First-principles data

Crystal & Symmetry & System & Method & Result \\
\hline
NbO & Pm-3m & W substituting for Nb, 16.7% W & HISS & density of states within about 0.4 eV of the Fermi level 0.290 states/eV per atom \\
Mn$_{2}$AuC (manganese gold carbide) & P6$_{3}$/mmc & neutral nitrogen at an interstitial site, 32-atom supercell & r²SCAN+rVV10 & density of states within about 0.4 eV of the Fermi level 0.360 states/eV per atom; spin polarisation near the Fermi level -35.38 %; net spin moment of the cell 42.43 μB; largest spin moment on one atom 2.838 μB \\
Hf4Zr2TiN7 & R3m & - & r2SCAN & density of states within about 0.4 eV of the Fermi level 0.329 states/eV per atom \\
In2TaNbN4 & P-6m2 & neutral C interstitial, 32-atom cell & PBEsol & density of states within about 0.4 eV of the Fermi level 0.126 states/eV per atom \\
intermetallic RhPt & P4/nmm & neutral rhodium-on-platinum antisite, 32-atom supercell & PBEsol & density of states within about 0.4 eV of the Fermi level 1.490 states/eV per atom \\
ordered ZrHf$_{2}$Se$_{0.5}$S$_{0.5}$ & Amm2 & - & HSE12 & density of states within about 0.4 eV of the Fermi level 0.380 states/eV per atom; energy of mixing from ZrHf2S and ZrHf2Se in the Cmcm structure 2.848 meV/atom \\
Ti$_{4}$Nb$_{3}$N$_{7}$ (titanium niobium nitride) & C2/m & neutral niobium vacancy (site 2 of 2), 42-atom supercell & vdW-DF-cx & density of states within about 0.4 eV of the Fermi level 0.361 states/eV per atom \\
intermetallic YSc$_{2}$Ti$_{3}$Pt$_{3}$ & Amm2 & - & r²SCAN+D3(BJ) & density of states within about 0.4 eV of the Fermi level 0.834 states/eV per atom; energy of mixing from ScTiPt and YTiPt in the P-62m structure 5.006 meV/atom \\